DFT results

At the r2SCAN on HSE06 geometries level, Cu on Zn's site next to a vacancy of O in wurtzite ZnO in P63mc (charge 0, spin 1/2, about Cs symmetry, nucleus: Cu with 3 O at 1.91 to 1.95 Å, part of the defect and with the most spin) (remark: transition-metal guests' couplings missed their lab check; this charge is never the stable one; the orbital term is left out, and may be large) shows a ⁶³Cu anisotropic hyperfine constant b (A∥ = a + 2b) of -184 MHz.
At the DD-PBE0 on HSE06 geometries level, a nearest-neighbor Cu(i)–Lu(Hf) pair in monoclinic hafnium oxide (charge +1, spin 1/2, about C1 symmetry, nucleus: Cu with 4 O at 1.90 to 1.92 Å and 2 Hf at 2.55 Å, part of the defect and with the most spin) (remark: transition-metal guests' couplings missed their lab check; the orbital term is left out, and may be large) shows a ⁶³Cu anisotropic hyperfine constant b (A∥ = a + 2b) of -250 MHz.
According to r2SCAN on HSE06 geometries, a Cu(Si) center in zinc-blende silicon carbide (3C polytype, charge 0, spin 3/2, about Td symmetry, nucleus: Cu with 4 C at 2.01 Å, part of the defect and with the most spin) (remark: transition-metal guests' couplings missed their lab check; the orbital term is left out, and may be large) has a ⁶³Cu anisotropic hyperfine constant b (A∥ = a + 2b) of 0.00 MHz.